Formula  Space group  Case  Method  Remark  Result
bare GaN(10-10)  -  C atom (bonded to 3 H and N; one of 8 alike) of intact adsorbed Ti(NMe2)4, coverage 1.01 per nm²  r²SCAN ΔSCF on r²SCAN+rVV10 geometries  not checked against measurements; partly dissociated, with a bond stretched by over 18%  shift of the C 1s binding energy relative to C bonded to 3 H and N in gaseous Ti(NMe2)4, mean over 8 alike atoms -0.19 eV; initial-state part of the C 1s shift (relative to C bonded to 3 H and N in gaseous Ti(NMe2)4, a mean over 8 such atoms) 1.22 eV; final-state (screening) part of the C 1s shift (relative to C bonded to 3 H and N in gaseous Ti(NMe2)4, a mean over 8 such atoms) -1.41 eV
Si(111), with one H on each top Si atom  -  C atom (in C5H3F6O2; bonded to 3 F and C; one of 2 alike) of reacted hexafluoroacetylacetone (enol) (turned into C5H3F6O2 (with H from the slab, on Si)), coverage 0.87 per nm²  HSE06 ΔSCF on r²SCAN+rVV10 geometries  not checked against measurements; other products may be lower; less sure, as electrons probably drifted into a level that the hole pulls down  carbon 1s core-level shift relative to C bonded to 3 F and C in hexafluoroacetylacetone vapour, averaged over 2 such atoms -1.91 eV
monoclinic HfO2  P21/c  C on O's site next to In on Hf's site, charge +3, on the O site with 3 Hf at 2.04 to 2.14 Å, atom: C with 3 O at 1.40 to 1.45 Å, 1 In at 2.15 Å and 2 Hf at 2.77 to 2.82 Å, part of the defect  HSE06 ΔSCF on r²SCAN geometries  such values missed their lab check  C 1s core-level shift with respect to the carbon interstitial in the +4 charge state -3.20 eV
clean AlN(10-10) slab  -  C atom (in C6H18N3Ti; bonded to 3 H and N; C-N 1.46 Å) of the adsorbed product of the step Ti(NMe2)4 → Ti(NMe2)3* + NMe2*, θ = 1.08 nm⁻²  PBEsol ΔSCF on r²SCAN+rVV10 geometries  not checked against measurements; the product may have lower forms  shift of the C 1s binding energy relative to C bonded to 3 H and N in gaseous Ti(NMe2)4, mean over 8 alike atoms -0.56 eV
clean (0001) surface of titanium  -  C atom (in C2H5S; bonded to 2 H, C and S) of reacted EtSH (split into C2H5S (on Ti) and H (on Ti)), θ = 0.84 nm⁻²  RPBE ΔSCF on r²SCAN+rVV10 geometries  not checked against measurements; other products may be lower  core-level C 1s binding-energy shift (relative to C bonded to 2 H, C and S in gaseous EtSH, after adding the adsorbate-free surface's work function) -2.12 eV
4H-SiC  P63mc  Be on Si's site next to interstitial H, 4H polytype, charge -1, on the Si site with 4 C at 1.89 to 1.90 Å, atom: C with 1 H at 1.08 Å and 3 Si at 1.86 Å, 1.1 Å from the defect  HSE06 ΔSCF on r²SCAN geometries  such values missed their lab check; it made C-H's shift too negative  carbon 1s core-electron binding energy minus its value at the same site in the defect-free lattice -0.27 eV; C 1s XPS chemical shift vs. the mean of all carbon sites in the defect-free crystal -0.29 eV
dehydrated amorphous SiO2 with strained, exposed Si sites and 1.4 free OH/nm²  -  C atom (bonded to 3 H and N; one of 6 alike) of intact adsorbed SiH(NMe2)3, θ = 0.69 nm⁻²  PBEsol ΔSCF on r²SCAN+rVV10 geometries  not checked against measurements; one small patch, and a learned potential made the glass; the surface is metastable, as it has a lower form; at best metastable, as a reacted form is lower  ΔE_B(C 1s) relative to gas-phase 3DMAS (C bound to 3 H and N) 0.85 eV
adsorbate-free β-Si3N4(0001)  -  C atom (bonded to 2 C and Co) of intact adsorbed dicobalt hexacarbonyl tert-butylacetylene, θ = 0.67 nm⁻²  r²SCAN ΔSCF on r²SCAN+rVV10 geometries  not checked against measurements; the surface is metastable, as it has a lower form; partly dissociated, with a bond stretched by over 18%; at best metastable, as a reacted form is lower; a bond of the surface opens  core-level C 1s binding-energy shift (relative to C bonded to 2 C and 2 Co in gaseous CCTBA) -1.93 eV; initial-state part of the C 1s shift (relative to C bonded to 2 C and 2 Co in gaseous CCTBA) -0.84 eV; final-state (screening) part of the C 1s shift (relative to C bonded to 2 C and 2 Co in gaseous CCTBA) -1.09 eV
amorphous Al2O3 with a surface OH density of 7.2 nm⁻²  -  C atom (in a molecule with no bond to the surface; bonded to 2 C and F; one of 2 alike) of intact adsorbed hexafluorobutadiene, θ = 0.90 nm⁻²  r²SCAN ΔSCF on r²SCAN+rVV10 geometries  not checked against measurements; one small patch, and a learned potential made the glass; the surface is metastable, as it has a lower form  core-level C 1s binding-energy shift relative to C bonded to 2 C and F in gaseous C4F6 -1.41 eV; initial-state part of the C 1s shift (relative to C bonded to 2 C and F in gaseous C4F6) -0.46 eV; final-state (screening) part of the C 1s shift (relative to C bonded to 2 C and F in gaseous C4F6) -0.95 eV
clean (111) surface of aluminum  -  C atom (bonded to 3 H and N; one of 4 alike) of intact adsorbed SiMe2(NMe2)2, θ = 0.91 nm⁻²  r²SCAN ΔSCF on r²SCAN+rVV10 geometries  not checked against measurements; the hole is probably overscreened in this small cell  work-function-corrected C 1s BE shift (adsorbate-free surface Φ added) relative to C bonded to 3 H and N in gas-phase Me2Si(NMe2)2 -0.54 eV; final-state (screening) part of the C 1s shift (relative to C bonded to 3 H and N in gaseous SiMe2(NMe2)2, after adding the adsorbate-free surface's work function) -2.11 eV
clean wz-ZnO(10-10) surface  -  C atom (in C4H10N; bonded to 2 H, N and C; one of 2 alike) of the adsorbed product of the step SiH2(NEt2)2 → SiH2(NEt2)* + NEt2*, θ = 0.75 nm⁻²  r²SCAN ΔSCF on r²SCAN+rVV10 geometries  not checked against measurements; the product may have lower forms  C 1s core-electron binding-energy shift referenced to the C with 2 H, N and C neighbours in gas-phase bis(diethylamino)silane -0.97 eV; initial-state part of the C 1s shift (relative to C bonded to 2 H, N and C in gaseous SiH2(NEt2)2) 0.35 eV; final-state (screening) part of the C 1s shift (relative to C bonded to 2 H, N and C in gaseous SiH2(NEt2)2) -1.32 eV
SiO2/4H-SiC(1-100) interface  -  C atom (bonded to 1 C at 1.55 Å and 3 Si at 1.89 to 1.94 Å; bonded to the added C; 1.3 Å into the 4H-SiC from the interface) at C on Si's site (charge -1; spin moment 1 μB; 2.3 Å into the 4H-SiC from the interface) in a stack  PBEsol ΔSCF on HSE06 geometries  atoms' shifts narrowly missed their lab check; one small model of the interface; the mean of any spin-split line  change in the same atom's C 1s binding energy on introducing the defect 0.15 eV
hydroxylated anatase TiO2 (001) facet with 4.7 singly coordinated OH groups per nm²  -  C atom (in CH3O3S; bonded to 3 H and S) of the adsorbed product of the step OH* + MeSO3H → O3SMe* + H2O, θ = 0.78 nm⁻²  r²SCAN ΔSCF on r²SCAN+rVV10 geometries  not checked against measurements; the real surface's full reconstruction is left out; the product may have lower forms  ΔE_B(C 1s) relative to gas-phase MeSO3H (C bound to 3 H and S) -0.97 eV; initial-state part of the C 1s shift (relative to C bonded to 3 H and S in gaseous MeSO3H) 0.31 eV; final-state (screening) part of the C 1s shift (relative to C bonded to 3 H and S in gaseous MeSO3H) -1.28 eV
clean Cu2O(111) slab  -  C atom (in C11H19O2; bonded to 3 H and C; one of 6 alike) of reacted 2,2,6,6-tetramethyl-3,5-heptanedione (enol) (split into C11H19O2 (on Cu) and H (on O)), θ = 0.81 nm⁻²  HSE06 ΔSCF on r²SCAN+rVV10 geometries  not checked against measurements; another termination may be more stable; the surface is metastable, as it has a lower form; includes a rearrangement of the slab; other products may be lower  core-level C 1s binding-energy shift (relative to C bonded to 3 H and C in gaseous Hthd, a mean over 6 such atoms) -0.59 eV
Pt(111)-(2×2) with 0.25 ML of O in fcc sites  -  C atom (in CO; bonded to O, and to Pt of the surface) of the adsorbed product of the step Ru(dmbd)(CO)3 → Ru(dmbd)(CO)2* + CO* (dmbd = 2,3-dimethylbutadiene), θ = 0.94 nm⁻²  RPBE ΔSCF on r²SCAN+rVV10 geometries  not checked against measurements; the program warned about the relaxation's electronic state; the product may have lower forms  C 1s core-level shift (CLS), vacuum-referenced by adding the adsorbate-free surface's work function, from the C with bonded neighbors O and Ru in gaseous Ru(dmbd)(CO)3 -0.67 eV
Mo(110), with half a layer of O in threefold hollows (2×1)  -  C atom (in C6H14N; bonded to H, N and 2 C; C-N 1.49 Å, C-C 1.53 to 1.54 Å) of the adsorbed product of the step SiH3(NiPr2) → SiH3* + NiPr2*, coverage 0.89 per nm²  PBEsol ΔSCF on r²SCAN+rVV10 geometries  not checked against measurements; the product may have lower forms  core-level C 1s binding-energy shift (relative to C bonded to H, N and 2 C in gaseous SiH3(NiPr2), after adding the adsorbate-free surface's work function) -1.03 eV
clean GaAs(110) slab  -  C atom (bonded to O, and to Ga of the surface) of intact adsorbed CO, θ = 0.74 nm⁻²  HSE06 ΔSCF on r²SCAN+rVV10 geometries  not checked against measurements; less sure, as electrons probably drifted into a level that the hole pulls down  C 1s core-level shift (CLS) from the line of C bound to O in gas-phase CO -3.66 eV
clean (111) surface of rhodium  -  C atom (in C8H13Pt; bonded to H, 2 C and Pt; one of 4 alike) of the adsorbed product of the step Pt(MeCp)Me3 → Pt(MeCp)Me2* + Me*, θ = 1.01 nm⁻²  r²SCAN ΔSCF on r²SCAN+rVV10 geometries  not checked against measurements; the product may have lower forms; a charge-transfer final state, so the main line may lie higher  core-level C 1s binding-energy shift (relative to C bonded to H, 2 C and Pt in gaseous Pt(MeCp)Me3, C-C 1.43 Å, C-Pt 2.33 Å, after adding the adsorbate-free surface's work function) -0.63 eV; final-state (screening) part of the C 1s shift (relative to C bonded to H, 2 C and Pt in gaseous Pt(MeCp)Me3, C-C 1.43 Å, C-Pt 2.33 Å, after adding the adsorbate-free surface's work function) -2.06 eV
clean (0001) surface of cobalt  -  C atom (in C2H5N; bonded to 2 H and N, and to 2 Co of the surface) of the adsorbed product of the step NMe2* → MeN=CH2* + H* (earlier: NMe2 is adsorbed alone), θ = 1.19 nm⁻²  PBEsol ΔSCF on r²SCAN+rVV10 geometries  not checked against measurements; the product may have lower forms  core-level C 1s binding-energy shift (relative to C bonded to 3 H and N in gaseous HNMe2, after adding the adsorbate-free surface's work function) -1.32 eV
gaseous 1,3-cyclohexadiene (chd)  -  C atom (bonded to 2 H and 2 C; one of 2 alike), gas phase, single molecule  CCSD(T) with a fixed core hole on r²SCAN+rVV10 geometries  -  carbon 1s core-electron binding energy shift (ΔCEBE) from C bonded to 4 H in gaseous CH4 -0.17 eV
Ir(111)-(2×2) with 0.25 ML of O in fcc sites  -  C atom (bonded to 3 H and N; C-N 1.35 Å; one of 2 alike) of intact adsorbed ZrCp(NMe2)3, θ = 0.98 nm⁻²  r²SCAN ΔSCF on r²SCAN+rVV10 geometries  not checked against measurements  C 1s binding energy plus the adsorbate-free surface's work function, minus the 1s binding energy of C bonded to 3 H and N in gas-phase ZrCp(NMe2)3 -0.37 eV
clean RuAl(110) slab  -  C atom (bonded to 3 H and C; one of 4 alike) of intact adsorbed SiH3(NiPr2), θ = 1.00 nm⁻²  RPBE ΔSCF on r²SCAN+rVV10 geometries  not checked against measurements; at best metastable, as a reacted form is lower; the hole is probably overscreened in this small cell  E_B(C 1s) + Φ(adsorbate-free surface) − E_B(C 1s, C bonded to 3 H and C in SiH3(NiPr2) gas) -0.79 eV
SnO2(110) (rutile), hydroxylated, with 4.7 terminal OH/nm² and 4.7 bridging OH/nm²  -  C atom (in C2H6GaO; bonded to 2 H, C and Ga) of the adsorbed product of the step O-GaEt2* + H2O → O-GaEt(OH)* + C2H6 (earlier: GaEt3 binds at O-H and loses Et as C2H6), θ = 0.78 nm⁻²  HSE06 ΔSCF on r²SCAN+rVV10 geometries  not checked against measurements; the product may have lower forms  core-level C 1s binding-energy shift relative to C bonded to 2 H, C and Ga in gaseous GaEt3 -0.19 eV
bare Ta(110)  -  C atom (bonded to 3 H and Si; one of 3 alike) of intact adsorbed SiMe3Cl, coverage 0.81 per nm²  r²SCAN ΔSCF on r²SCAN+rVV10 geometries  not checked against measurements; at best metastable, as a reacted form is lower; the hole is probably overscreened in this small cell; a charge-transfer final state, so the main line may lie higher  vacuum-referenced C 1s binding-energy shift (work function of the adsorbate-free surface added) vs. C bonded to 3 H and Si in gas-phase trimethylsilyl chloride -0.17 eV; final-state (screening) part of the C 1s shift (relative to C bonded to 3 H and Si in gaseous SiMe3Cl, after adding the adsorbate-free surface's work function) -1.91 eV